Task: estimate the r2SCAN, from the optical spectrum result for Na2Ag2Sn in R-3m.
Answer: Drude plasma frequency 5.29 eV

Q: What does PBE give for tetragonal ZrCu4Al8 in I4/mmm?
A: The magnetization M is 0.00 μB/atom.

Q: What does r2SCAN give for hexagonal Li5AuN2 in P6/mmm?
A: The magnetization M is 0.00 μB/atom.

Task: estimate the r2SCAN result for orthorhombic SrMg2Pd in Cmcm.
Answer: spectral width of the hyperbolic region 0.00 eV, metric chroma (C*) 13, L* 85, a* (CIE 1976 L*a*b*) -1, b* value 13 and minimum ħω_p over polarizations 3.52 eV